crystal, case, method, remark, result
reaction Ta(CH₃O)₅(g) + SiH₃N(CH₃)₂(g) → Ta(N(CH₃)₂)(CH₃O)₄(g) + SiH₃OCH₃(g) (ligand exchange), -, PW6B95-D3(BJ)//ωB97X-D3(BJ), not checked against measurements, reaction enthalpy ΔH_r (298 K) 6.4 kJ/mol
the gas-phase protolysis NbCl3I2 + HI → NbCl2I3 + HCl, -, PBE0-D3(BJ)//ωB97X-D3(BJ), the same calculation in ωB97M-V missed its lab check on transition metals' reaction enthalpies, reaction enthalpy ΔH_r (298 K) 1.7 kJ/mol
Ga(C₂H₅)₃ + GeH₄ → GaH(C₂H₅)₂ + GeH₃CH₂CH₃ (gas-phase ligand exchange), -, r2SCAN-D4//ωB97X-D3(BJ), not checked against measurements, reaction enthalpy ΔH_r (298 K) 0.6 kJ/mol
gas-phase protolysis Ni(acac)2 + HN(CH3)2 → Ni(N(CH3)2)(acac) + Hacac, "Hacac: acetylacetone (enol), acac: acetylacetonate", r2SCAN-D4//ωB97X-D3(BJ), the same calculation in ωB97M-V missed its lab check on transition metals' reaction enthalpies; a ground state's spin is unsure, reaction enthalpy ΔH_r (298 K) 94.0 kJ/mol
gas-phase silylation reaction SiF₄ + SiHCl₃ → SiCl₃SiF₃ + HF, -, ωB97M-V//ωB97X-D3(BJ), not checked against measurements, reaction enthalpy ΔH_r (298 K) 169.4 kJ/mol; ΔG_r at 1 bar and 100 °C 171.5 kJ/mol; ΔG_r at 1 bar and 200 °C 172.8 kJ/mol; ΔG_r at 1 bar and 300 °C 174.0 kJ/mol; ΔG_r at 1 bar and 400 °C 175.3 kJ/mol
"protolysis of CpIn by HBr in the gas phase, giving InBr and cyclopentadiene", -, PW6B95-D3(BJ)//ωB97X-D3(BJ), -, reaction enthalpy ΔH_r (298 K) -38.9 kJ/mol
gas-phase reaction between HfF₄ and SiF₂ yielding the insertion product Hf(SiF₃)F₃, -, ωB97M-V//ωB97X-D3(BJ), this method missed its lab check on transition metals' reaction enthalpies; a species has a lower isomer, reaction enthalpy ΔH_r (298 K) -45.2 kJ/mol; ΔG_r at 1 bar and 100 °C 12.2 kJ/mol; ΔG_r at 1 bar and 200 °C 28.6 kJ/mol; ΔG_r at 1 bar and 300 °C 45.1 kJ/mol; ΔG_r at 1 bar and 400 °C 61.6 kJ/mol
the gas-phase reaction CoCp(CO) + Si(OOH)(OSiH3)3 → CoH(OOSi(OSiH3)3)Cp(CO), second reactant: a molecular model of a hydroperoxide; surface modeled: silica, r2SCAN-D4//ωB97X-D3(BJ), not checked against measurements, reaction enthalpy ΔH_r (298 K) -63.2 kJ/mol
gas-phase ligand exchange SiH3N(CH3)2 + Si(CH3)3(N(CH3)2) → SiH2(N(CH3)2)2 + SiH(CH3)3, -, PW6B95-D3(BJ)//ωB97X-D3(BJ), not checked against measurements, reaction enthalpy ΔH_r (298 K) -15.7 kJ/mol
the gas-phase ligand exchange Nb((CH3)3CN)(N(CH3)2)3 + SiH(CH3)3 → NbH((CH3)3CN)(N(CH3)2)2 + Si(CH3)3(N(CH3)2), -, r2SCAN-D4//ωB97X-D3(BJ), not checked against measurements, reaction enthalpy ΔH_r (298 K) 36.9 kJ/mol
gas-phase reaction between RhCl₃ and GeH₂ yielding the insertion product Rh(GeH₂Cl)Cl₂, -, ωB97M-V//ωB97X-D3(BJ), this method missed its lab check on transition metals' reaction enthalpies; a ground state's spin is unsure, reaction enthalpy ΔH_r (298 K) -321.2 kJ/mol; ΔG_r at 1 bar and 100 °C -271.8 kJ/mol; ΔG_r at 1 bar and 200 °C -257.8 kJ/mol; ΔG_r at 1 bar and 300 °C -243.8 kJ/mol; ΔG_r at 1 bar and 400 °C -229.9 kJ/mol
the gas-phase silylation Pt(CH3)2(cod) + Si2Cl6 → Pt(SiCl3)(CH3)(cod) + SiCl3CH3, "cod: 1,5-cyclooctadiene", PBE0-D3(BJ)//ωB97X-D3(BJ), not checked against measurements, reaction enthalpy ΔH_r (298 K) -147.5 kJ/mol
GeCl₂(CH₃)₂ + Al(CH₃)₃ → GeCl(CH₃)₃ + Al(CH₃)₂Cl (gas-phase ligand exchange), -, r2SCAN-D4//ωB97X-D3(BJ), not checked against measurements, reaction enthalpy ΔH_r (298 K) -83.1 kJ/mol
gas-phase reaction between MoBr₄ and SiH₂ yielding the insertion product Mo(SiH₂Br)Br₃, -, CCSD(T)//ωB97X-D3(BJ), the same calculation in ωB97M-V missed its lab check on transition metals' reaction enthalpies, reaction enthalpy ΔH_r (298 K) -229.0 kJ/mol
reaction of Ta(N(CH₃)₂)5 with Al(CH₃)₃ in the gas phase to give Ta(N(CH₃)₂)4(CH₃) and Al(N(CH₃)₂)(CH₃)₂, -, r2SCAN-D4//ωB97X-D3(BJ), not checked against measurements, reaction enthalpy ΔH_r (298 K) -5.6 kJ/mol
protolytic elimination of CH₃OH from Ta(CH₃O)₃(OH)₂ + H₂O to form Ta(CH₃O)₂(OH)₃ in the gas phase, -, ωB97M-V//ωB97X-D3(BJ), this method missed its lab check on transition metals' reaction enthalpies, reaction enthalpy ΔH_r (298 K) 9.1 kJ/mol; ΔG_r at 1 bar and 100 °C 6.6 kJ/mol; ΔG_r at 1 bar and 200 °C 5.3 kJ/mol; ΔG_r at 1 bar and 300 °C 3.9 kJ/mol; ΔG_r at 1 bar and 400 °C 2.3 kJ/mol